First-principles data

1. InGaZnO4 in a low-density amorphous state at 4.75 g/cm³, In atom (bonded to 4 O; 3.24 Å from the defect) at interstitial H (charge -1; as H on metal; nearest metals Zn at 1.6 Å, In at 2.1 Å, Zn at 2.1 Å, Ga at 3.0 Å and In at 3.2 Å): LAK on r2SCAN geometries (remark: such values missed their lab check, which had only other elements; a learned potential made the glass; usually not the lowest form at this charge) C_Q(¹¹⁵In) -320 MHz
2. indium gallium oxide (amorphous, 3 In per 1 Ga), In atom (bonded to 6 O at 2.07 to 2.49 Å), defect-free, melt-quenched sample 2: r2SCAN with semicore states (remark: such values missed their lab check, which had only other elements; a learned potential made the glass) C_Q(¹¹⁵In) -311 MHz